Computed values

formula & space group & case & method & remark & result \\
\hline
a Si dangling bond (backed by two Ge and one Si) near the interface of HfO2/SiO2 on Si0.75Ge0.25(001) strained to Si & - & 0.6 Å into the Si0.75Ge0.25 from interface 4, the lower (001) face of Si0.75Ge0.25 against SiO2, total charge 0, reaction: Si-H + H2O → Si-OH + H2 & r2SCAN & one path at one site in one model; not checked against measurements & forward barrier 1.56 eV; reverse barrier 1.72 eV; reaction energy (final less initial state) -0.17 eV \\
N_O defect near the Al$_2$O$_3$-on-GaN(0001) interface & - & 1.1 Å into the amorphous Al2O3 from interface 1, the Ga face, (0001), of GaN against Al2O3, at a site bonded to 2 Al + 1 Ga & HISS & one site in one model; one charge is only metastable; the glass itself may hold the carrier; includes a wider rearrangement of the stack; its depth differs with its charge; the same calculation in HSE06 missed its lab check & transition level above valence band of GaN (+1/0) -0.19 eV \\
wurtzite GaN & P63mc & P on N's site next to P on N's site, charge +1, spin 1/2, about Cs symmetry, nucleus: Ga with 4 N at 1.94 to 1.96 Å, 3.3 Å from the atom with the most spin, mean of 2 alike & HSE06 & this charge is never the stable one; the isotropic part lacks core polarization & isotropic ⁶⁹Ga hyperfine coupling a -8.95 MHz; axial ⁶⁹Ga hyperfine coupling b (A∥ = a + 2b) 0.91 MHz \\
interstitial H near the interfaces of ZrO$_2$ over SiO$_2$ on Si(001) & - & 2.4 Å into the amorphous ZrO2 from interface 2, the first interface of SiO2 with ZrO2, bonded to 1 O at charge +1, bonded to 2 Zr at charge -1, Fermi level at the VBM of Si, against H2 molecules & HSE06 & one site in one model; not checked against measurements & formation energy (charge -1) 0.80 eV \\
β-Si$_3$N$_4$(0001) at 6.0 Si-H/nm² plus 6.0 NH/nm² & - & etch step (*N)2(*NH)SiH + HF(g) + HF(g) → (*N)(*NH)SiHF + *NH + HF(g) (HF breaking the Si-N back bond (to *N), with a second HF as the proton's relay), 1.50 nm² cell & transition-state theory on HSE06-D3(BJ)//r²SCAN+rVV10 & r2SCAN+rVV10 missed its lab check on barriers; the products lie above the transition state & log10 of the rate constant of crossing the barrier in s⁻¹ (from the adsorbed state, 25 °C) -4.0; log10 of the rate constant of crossing the barrier in s⁻¹ (from the adsorbed state, 250 °C) 2.9; log10 of the rate constant of crossing the barrier in s⁻¹ (from the adsorbed state, 600 °C) 6.6 \\
Si$_2$Cl$_6$ on Si-terminated C54 TiSi$_2$(111) with 8.8 preadsorbed Si atoms per nm² & - & 1.36 nm² cell & RPBE//rev-vdW-DF2 & the same calculation in rev-vdW-DF2 missed its lab check on clean surfaces & adsorption energy (negative if bound) 0.46 eV; change in adsorption energy from the clean surface (positive if weaker) 0.08 eV \\
Zn_Ga at the 180° (21-30) domain wall in wurtzite GaN & - & an IDB* with a kink every 2½ cells, whose step moves those kinks, charge -1, one defect per 87 Å² of wall & HSE06 on r²SCAN+rVV10 geometries & not checked against measurements & barrier for the same area of wall without the defect 1.137 eV \\
the reaction Al(CH3CH(CH2)CH3)3* → Al(CH3CH(CH2)CH3)2* + CH3CH(CH2)CH3* on Al-terminated θ-CuAl2(001) precovered with 5.5 I per nm² & - & 1.83 nm² cell & optB88-vdW//rev-vdW-DF2 & the same calculation in rev-vdW-DF2 missed its lab check on clean surfaces' barriers; the surface itself rearranges; the layer rearranges into a higher form than its reference, and a lower one may exist; the search may have missed a lower arrangement of the layer; only an estimate, as no saddle converged & energy of the transition state relative to the gas-phase reactant -0.26 eV \\